## ScCuTe<sub>2</sub> (P3m1, #156), neutral vacancy on the copper sublattice, Cu-rich regime
r2SCAN+rVV10 results
energy of formation: -0.54 eV

## Ac3BiS3 (P213), neutral S vacancy, S-rich
r2SCAN+rVV10 results
energy of formation: 4.21 eV